DFT results

GGA-PBE predicts that a neutral O vacancy (next to 3 Al and 1 Mg) in MgZnAl4O8 [F-43m, No. 216] (28-atom host supercell) has a calculated largest gap near E_F of 2.295 eV and a calculated gap between the highest occupied and lowest unoccupied levels of 2.295 eV.